Calculated properties

At the r2SCAN meta-GGA level, 9R-RuBaO3 (-1.6% uniaxial strain along [0001]) shows a lowest zone-center optical phonon frequency (negative if imaginary) of 70.89 cm⁻¹. At the r2SCAN meta-GGA level, Y2LaNC2 (space group P-3m1, trigonal) shows a lowest zone-center optical phonon frequency (negative if imaginary) of 102.3 cm⁻¹. At the PET-OMat-S (machine-learned potential) level, Pd2Co3Fe (space group P2/m, monoclinic) shows a lowest zone-center optical phonon frequency (negative if imaginary) of 75.66 cm⁻¹. According to r2SCAN meta-GGA, 4H-Ge (-0.8% uniaxial strain along [11-20]) has a lowest zone-center optical phonon frequency (negative if imaginary) of 51.62 cm⁻¹. At the r2SCAN+D3(BJ) level, BiNO2F6 (space group Cmmm) (at 6 GPa) shows a lowest zone-center optical phonon frequency (negative if imaginary) of -68.65 cm⁻¹. According to PET-OMat-S (machine-learned potential), Nb2PbC (space group P63/mmc) has a lowest zone-center optical phonon frequency (negative if imaginary) of 52.29 cm⁻¹. According to r2SCAN meta-GGA, CrB (space group Pnma, orthorhombic) has a lowest zone-center optical phonon frequency (negative if imaginary) of 228.6 cm⁻¹. At the GFN1-xTB (tight binding) level, CGeSi4 (space group P3m1) shows a lowest zone-center optical phonon frequency (negative if imaginary) of 48.80 cm⁻¹. According to PET-OMAD-S (machine-learned potential), GaTa3 (space group P4/mmm, tetragonal) has a lowest zone-center optical phonon frequency (negative if imaginary) of 115.8 cm⁻¹. At the PET-OMat-S (machine-learned potential) level, PtTiSi (space group P-62m, hexagonal) shows a lowest zone-center optical phonon frequency (negative if imaginary) of 67.93 cm⁻¹. At the r2SCAN+D3(BJ)-ATM level, Li2InI3 (space group P-4m2) (at 4 GPa) shows a lowest zone-center optical phonon frequency (negative if imaginary) of 20.95 cm⁻¹, an average high-frequency dielectric constant of 4.845, a static refractive index n(0) averaged over directions of 2.201 and a linear birefringence (e-ray index minus o-ray index) of -0.136. At the r2SCAN meta-GGA level, Cs2FBr (space group R-3m, rhombohedral) shows a lowest zone-center optical phonon frequency (negative if imaginary) of 48.53 cm⁻¹. At the r2SCAN meta-GGA level, ZrAl3-type InPd3 (+2% biaxial strain in the (100) plane) shows a lowest zone-center optical phonon frequency (negative if imaginary) of 85.55 cm⁻¹. At the MACE-MPA-0 (machine-learned potential) level, ordered AlP0.75Sb0.25 (space group P3m1, trigonal) shows a lowest zone-center optical phonon frequency (negative if imaginary) of 59.43 cm⁻¹. At the DFT (PBEsol) level, ordered Cs0.5Rb0.5SrBi (space group P4mm, tetragonal) shows a lowest zone-center optical phonon frequency (negative if imaginary) of 31.23 cm⁻¹. At the DFT (PBEsol) level, In2CO (space group P-4m2, tetragonal) shows a lowest zone-center optical phonon frequency (negative if imaginary) of 118.5 cm⁻¹ and a κL perpendicular to c at 300 K of 46.59 W/m·K. At the HSE06 hybrid DFT level, chalcopyrite SnZnAs2 (+1% biaxial strain in the (001) plane, other dimensions held) shows a lowest zone-center optical phonon frequency (negative if imaginary) of 67.98 cm⁻¹. According to HSE06+D3, CdI2-type VI2 (-1.5% uniaxial strain along [1-100]) has a lowest zone-center optical phonon frequency (negative if imaginary) of 87.81 cm⁻¹. According to DFT (PBEsol), VBaO2 (space group R-3m, rhombohedral) (remark: not the ground state) has a lowest zone-center optical phonon frequency (negative if imaginary) of 125.7 cm⁻¹. According to SevenNet-0 (machine-learned potential), BiAlCa2O6 (space group I4/m, tetragonal) has a lowest zone-center optical phonon frequency (negative if imaginary) of -152.3 cm⁻¹. According to DFT-LDA, WSi (space group P4/nmm, tetragonal) (+2% uniaxial strain along [100]) has a lowest zone-center optical phonon frequency (negative if imaginary) of 168.4 cm⁻¹. According to DFT-LDA, LaScO2Te (space group I4mm) has a lowest zone-center optical phonon frequency (negative if imaginary) of 78.40 cm⁻¹. According to PET-OMAD-S (machine-learned potential), SnZnAg2S4 (space group I-42m, tetragonal) has a lowest zone-center optical phonon frequency (negative if imaginary) of 50.43 cm⁻¹. At the rVV10 level, TaZrTiSe6 (space group P3m1, trigonal) (+0.75% biaxial strain in the (0001) plane) shows a lowest zone-center optical phonon frequency (negative if imaginary) of 21.38 cm⁻¹.